DFT results

r²SCAN predicts that the magnesium–aluminum complex (Mg_Hf–Al_Hf) in monoclinic hafnia has a complex binding energy (energy released on pairing) for (Al_Hf–Mg_Hf) (q = -3) formed from Al_Hf (q = -1) + Mg_Hf (q = -2) of -0.19 eV.